Computed values

compound  case  functional  result
gas-phase reaction ZnMe(dmp) → ZnMe + dmp  dmp: 3-dimethylaminopropyl  PBE0-D3(BJ)  Zn-C bond length to the leaving ligand in the reactant 1.965 Å; Zn-N bond length to the leaving ligand in the reactant 2.345 Å; sum of Wiberg-Mayer bond orders to the leaving ligand 0.58; QTAIM charge of the leaving ligand in the reactant -0.39 e; vertical electronic dissociation energy (unrelaxed fragments) 369 kJ mol⁻¹
the gas-phase reaction ZnMe(nBu) → ZnMe + nBu  -  PBE0-D3(BJ)  Zn-C bond length to the leaving ligand in the reactant 1.942 Å; sum of Wiberg-Mayer bond orders to the leaving ligand 0.55; reciprocal of the compliance constant of the bond that breaks 216 N/m; QTAIM charge of the leaving ligand in the reactant -0.39 e; vertical electronic dissociation energy (unrelaxed fragments) 326 kJ mol⁻¹